With r2SCAN+rVV10, we obtain for tetragonal NaTaO3 (space group P4/mbm) an electron DOS mass of 1.44 mₑ, a density of states effective mass of holes m_dh of 4.63 mₑ, a minimum CB to CB+1 separation ΔE_min around the CBM of 0.00 eV, an effective electron mass m_n* in the direction of lowest mass of 0.30 mₑ, an electron effective mass in the heaviest direction of 0.64 mₑ and an abs(E_c↑ − E_c↓) of 0.00 eV.
With r2SCAN+rVV10, we obtain for SrLaO2(O2) (space group Cm) a bulk modulus of 72 GPa.